Computed values

| Crystal | Symmetry | System | Method | Remark | Result |
|---|---|---|---|---|---|
| amorphous multicomponent oxide with In, Ga and Zn cations in a mole ratio of 2:1:2 | - | Ga atom (neighbours O at 1.84, 1.87 and 1.87 Å; H at 1.57 Å; nearest metal In at 3.01 Å; 1.57 Å from the defect) at an O vacancy holding one H (charge +1; as H on metal; the missing O was bonded to 2 Ga and 1 Zn; nearest metals Ga at 1.8 Å, Zn at 2.1 Å, Ga at 2.3 Å, Zn at 2.9 Å and In at 3.2 Å) | LAK on r2SCAN geometries | such values missed their lab check; a learned potential made the glass; the sign means little, as η is near 1 | quadrupole coupling C_Q of ⁷¹Ga 12.7 MHz; field-gradient asymmetry η 0.96 |
| monoclinic HfO2 | P21/c | interstitial N next to interstitial N, charge +2, at a 3-fold site of O, C1 symmetry, local vibrational mode: the highest of 4, shared by the defect's N and N | RPBE at r2SCAN's lattice | its lab check passed, but had no case like this | harmonic wavenumber 1640 cm-1 |
| amorphous In-Zn-O with In:Zn = 1:2 | - | O atom (neighbours Zn at 1.95 Å (which has 4 O), Zn at 2.12 Å (5 O), In at 2.16 Å (5 O), In at 2.17 Å (5 O); 3.87 Å from the defect) at interstitial H (charge -1; as H on metal; nearest metals Zn at 1.6 Å, In at 2.0 Å, Zn at 2.3 Å, Zn at 2.8 Å and In at 3.3 Å) | HSE06 on r2SCAN geometries | such values missed their lab check; a learned potential made the glass; usually not the lowest form at this charge | quadrupole coupling C_Q of ¹⁷O 1.97 MHz; field-gradient asymmetry η 0.34 |
| beta-Si3N4 | - | C_{Si}, relaxed off-site C configuration, -2 charge state | DFT (r2SCAN) | - | distance from C to N (the 2 nearest N among the neighbors of C and of its starting site) 1.51 Å; stretching force constant between C and N (the 2 nearest N among the neighbors of C and of its starting site) 9.5 eV/Å²; distance from C to N (the 3rd nearest N among the neighbors of C and of its starting site) 1.53 Å; stretching force constant between C and N (the 3rd nearest N among the neighbors of C and of its starting site) 6.1 eV/Å²; distance from C to Si (the nearest Si among the neighbors of C and of its starting site) 1.94 Å; stretching force constant between C and Si (the nearest Si among the neighbors of C and of its starting site) 9.7 eV/Å² |
| amorphous multicomponent oxide with In, Ga and Zn cations in a mole ratio of 1:3:2 | - | O atom (bonded to 3 Ga and 1 Zn; 3.37 Å from the defect) at an O vacancy holding two H (charge 0; as two H on metals; the missing O was bonded to 2 Ga and 1 Zn; nearest metals Ga at 1.7 Å, Zn at 2.0 Å, Ga at 2.0 Å, Ga at 3.1 Å and In at 3.4 Å) | LAK on r2SCAN geometries | such values missed their lab check; a learned potential made the glass | quadrupole coupling C_Q of ¹⁷O -1.08 MHz |
| a regular Hf-O bond near the interface of amorphous HfO2 on amorphous InGaZnO4 | - | 1.5 Å into the amorphous HfO2 from interface 2, total charge 0, reaction: Hf-O + H2 → Hf-H + H-O | HSE06 + transition-state theory with a kT/h prefactor | one path at one site in one model; an end point may not be fully relaxed; not checked against measurements | log10 of the zero-point-corrected forward rate per second (at 125 °C) 3.6; log10 of the zero-point-corrected forward rate per second (at 400 °C) 7.6; log10 of the zero-point-corrected reverse rate per second (at 125 °C) 8.9; log10 of the zero-point-corrected reverse rate per second (at 400 °C) 10.8 |
| hydroxylated rutile SnO2(110), with 4.7 terminal OH and 4.7 bridging OH per nm², after replacing 9.3 OH per nm² by F | - | removal of one surface atom as SnF4(g), 1.29 nm² cell | HSE06//r2SCAN+rVV10 | not checked against measurements; an upper bound; sensitive to the slab's thickness | removal energy (at the easiest site found, with any ligands taken from the surface) 6.03 eV |
| hydrogenated a-SiCN containing 39 atom % H (Si36N22C28H54 supercell) | - | reaction Si-N + NH3 → Si-NH2 + H-N of one molecule with one Si-N bond, lowest value found among bonds of this type | r2SCAN+rVV10 | barely checked against measurements; the glass is a bond-switching model; probably about 0.2 eV too low, to judge by coupled cluster on molecules | transition-state energy (relative to the free gas and the empty glass) 0.71 eV |
| amorphous In-Ga oxide (In:Ga = 3:1) | - | O atom (bonded to 2 In and 1 Ga; 3.22 Å from the defect) at interstitial H (charge +1; as a hydroxyl; nearest metals Ga at 2.4 Å, In at 2.5 Å, Ga at 2.5 Å, In at 2.6 Å and In at 3.3 Å) | DFT (r2SCAN) | not checked against measurements; a learned potential made the glass; without the cell's charged background, about 0.2 eV higher per unit of positive charge; with the core hole its sign may differ | initial-state O 1s binding-energy shift (relative to its element's mean in the defect-free film) -0.19 eV; initial-state O 1s binding-energy shift (relative to the same atom without the defect) 0.12 eV |
| Ta_3 cluster on the clean distorted cubic TaN(100) surface | - | - | DFT-PBEsol | a soft, vacancy-free slab, unlike the real crystal; the same calculation in r2SCAN+rVV10 missed its lab check; reactions weren't searched for, so a lower one may exist | energy of a form that breaks surface bonds, relative to the lowest intact form -0.51 eV |
| NiSi | Pnma | Mg on Si's site | DFT (r2SCAN) | not checked against measurements | solution energy (against bulk Mg and bulk Si) 0.55 eV |
| gaseous SiCl2(PH3) | - | name: dichloro(phosphine)silicon | ωB97X-D3(BJ) | - | Si-Cl distance (center to ligand) 2.142 Å; Si-P distance 2.418 Å; Cl-Si-Cl angle 100 degrees; Cl-Si-P angle 86 degrees |